Calculations on Sn2TeSe6 (C2/m) with DFT-r2SCAN yield a r2SCAN band gap before spin-orbit correction of 0.32 eV.

With DFT-r2SCAN, we obtain for MgAu6Zn12 (R-3) a g(E_F) of 0.24 per eV per atom.